Calculated properties

WC gives Ir2CuZn4 (space group Cmmm) (on the lattice of Ir2AuZn4) a density of states within about 0.2 eV of the Fermi level of 0.274 states/eV per atom.

r2SCAN gives the lanthanum ruthenium silver carbide La2RuAgC (space group No. 123) a density of states within about 0.2 eV of the Fermi level of 0.496 states/eV per atom, a Drude plasma energy (mean over directions) of 4.257 eV, a Drude plasma energy (in the basal plane) of 3.643 eV, a Drude plasma energy (along c) of 5.274 eV, a resistivity times mean free path, ρλ (mean over directions) of 16.03 10⁻¹⁶ Ω m² and a resistivity times mean free path, ρλ (in the basal plane) of 20.52 10⁻¹⁶ Ω m².

PBEsol predicts that Ra2ZnTeO6 (space group No. 225) has a bulk modulus of 124 GPa.

PET-MAD-S 1.6 (machine-learned potential) gives WPt2In intermetallic (space group No. 123) a lowest optical phonon at the zone centre (negative if imaginary) of 73.25 cm⁻¹.